DFT-r2SCAN run on CoAl (Pm-3m), relaxed (110)[001] shear, constant hydrostatic P = 4 GPa, stress and strain measured from the pressurized state (remark: run without spin, though a magnetic state lies lower at the highest stress) finished: smallest cobalt–aluminum separation at maximum stress between atoms that were neighbours at zero strain = 2.28 Å, d_max(Co–Al) at peak stress over pairs that are neighbors at zero strain = 2.88 Å, shortest interatomic distance d(Co–Co) at the highest stress for pairs that were neighbours before straining = 2.76 Å, d_max(Co–Co) at peak stress over the neighbour pairs of the undeformed lattice = 2.95 Å, shortest interatomic distance d(Al–Al) at the highest stress for pairs that were neighbours before straining = 2.76 Å, d_max(Al–Al) at peak stress over the neighbour pairs of the undeformed lattice = 2.95 Å